Computed values

Task: estimate the r²SCAN+rVV10 result for a freestanding (101)-oriented tetragonal Hf$_{0.5}$Zr$_{0.5}$O$_{2}$ (P42/nmc) thin film with a thickness of 10 cation layers (indexed on a 3.6 × 3.6 × 5.2 Å cell, Hf and Zr in alternate planes, bare) (remark: not checked against measurements).
Answer: ECoN in cation layer 1 from the surface (mean of both sides) 6.1, ECoN in cation layer 2 from the surface (mean of both sides) 7.0, ECoN in cation layer 3 from the surface (mean of both sides) 6.8, ECoN in cation layer 4 from the surface (mean of both sides) 6.8 and ECoN in cation layer 5 from the surface (mean of both sides) 6.7

Task: estimate the r²SCAN+rVV10 result for a free-standing (112) film of 8 cation layers cut from tetragonal (P42/nmc) HfO2 (indexed on a 3.6 × 3.6 × 5.2 Å cell, with 1 × (O replaced by 2 F) on each face per 36 Å² cell) (remark: not checked against measurements; it may have no barrier to the lower form; only metastable).
Answer: ECoN in cation layer 1 from the surface (mean of both sides) 5.6, ECoN in cation layer 2 from the surface (mean of both sides) 6.1, ECoN in cation layer 3 from the surface (mean of both sides) 6.7 and ECoN in cation layer 4 from the surface (mean of both sides) 6.2

Task: estimate the r²SCAN+rVV10 result for a freestanding (110)-oriented tetragonal ZrO$_{2}$ (P42/nmc) thin film with a thickness of 6 cation layers (indexed on a 3.6 × 3.6 × 5.2 Å cell, at +3% biaxial strain, bare, held to its symmetry) (remark: not checked against measurements; keeps its phase only while its symmetry is held).
Answer: ECoN in cation layer 1 from the surface (mean of both sides) 5.0, ECoN in cation layer 2 from the surface (mean of both sides) 5.9 and ECoN in cation layer 3 from the surface (mean of both sides) 5.8

Task: estimate the r²SCAN+rVV10 result for a free-standing (100) film of 4 cation layers cut from rutile (P42/mnm) SnO2 (bare) (remark: not checked against measurements).
Answer: ECoN in cation layer 1 from the surface (mean of both sides) 4.9 and ECoN in cation layer 2 from the surface (mean of both sides) 6.0

Task: estimate the r²SCAN+rVV10 result for a free-standing (10-10) film of 12 cation layers cut from α (corundum, R-3c) Al2O3 (indexed on a 4.8 × 4.8 × 13.0 Å cell, with 2 NH3 taken up on each face per 62 Å² cell) (remark: not checked against measurements).
Answer: ECoN in cation layer 1 from the surface (mean of both sides) 4.6, ECoN in cation layer 2 from the surface (mean of both sides) 5.5, ECoN in cation layer 3 from the surface (mean of both sides) 5.7, ECoN in cation layer 4 from the surface (mean of both sides) 5.8, ECoN in cation layer 5 from the surface (mean of both sides) 5.8 and ECoN in cation layer 6 from the surface (mean of both sides) 5.8

Q: What does r²SCAN+rVV10 give for a free-standing (101) film of 6 cation layers cut from rutile (P42/mnm) GeO2 (at -2% biaxial strain, bare) (remark: not checked against measurements)?
A: The ECoN in cation layer 1 from the surface (mean of both sides) is 4.7, the ECoN in cation layer 2 from the surface (mean of both sides) is 5.9 and the ECoN in cation layer 3 from the surface (mean of both sides) is 6.0.

Task: estimate the r²SCAN+rVV10 result for a free-standing (0001) film of 6 cation layers cut from layered hexagonal (P63/mmc) AlN (indexed on a 3.3 × 3.3 × 4.1 Å cell, bare) (remark: not checked against measurements).
Answer: ECoN in cation layer 1 from the surface (mean of both sides) 3.9, ECoN in cation layer 2 from the surface (mean of both sides) 4.6 and ECoN in cation layer 3 from the surface (mean of both sides) 4.7

Q: What does r²SCAN+rVV10 give for free-standing wz-GaN(11-20) (bulk space group P6_3mc, thickness of 3 cation layers) (bare) (remark: not checked against measurements)?
A: The ECoN in cation layer 1 from the surface (mean of both sides) is 2.9 and the ECoN in cation layer 2 from the surface (mean of both sides) is 4.0.

Q: What does r²SCAN+rVV10 give for a free-standing (0001) film of 4 cation layers cut from hexagonal (P-3m1) La2O3 (indexed on a 3.9 × 3.9 × 6.1 Å cell, 2×2 cell, with 3 H2O taken up on each face per 53 Å² cell) (remark: not checked against measurements; the film left that phase as it relaxed, and what it became depends on the search; the phase may yet survive in DFT)?
A: The ECoN in cation layer 1 from the surface (mean of both sides) is 6.3 and the ECoN in cation layer 2 from the surface (mean of both sides) is 6.3.

Task: estimate the r²SCAN+rVV10 result for free-standing wz-ZnO(11-20) (bulk space group P6_3mc, thickness of 10 cation layers) (with 1 HF taken up on each face per 29 Å² cell) (remark: not checked against measurements).
Answer: ECoN in cation layer 1 from the surface (mean of both sides) 3.4, ECoN in cation layer 2 from the surface (mean of both sides) 4.0, ECoN in cation layer 3 from the surface (mean of both sides) 4.0, ECoN in cation layer 4 from the surface (mean of both sides) 4.0 and ECoN in cation layer 5 from the surface (mean of both sides) 4.0

Q: What does r²SCAN+rVV10 give for a free-standing (001) nanosheet of β-Ga$_{2}$O$_{3}$ (C2/m) containing 4 layers of cations (indexed on a 12.2 × 3.0 × 5.8 Å cell, bare) (remark: not checked against measurements; it may have no barrier to the lower form; only metastable)?
A: The effective co-ordination number of cation layer 1, counting inwards from the face whose vacuum level is higher is 4.1, the effective co-ordination number of cation layer 2, counting inwards from the face whose vacuum level is higher is 4.9, the effective co-ordination number of cation layer 3, counting inwards from the face whose vacuum level is higher is 4.9 and the effective co-ordination number of cation layer 4, counting inwards from the face whose vacuum level is higher is 4.0.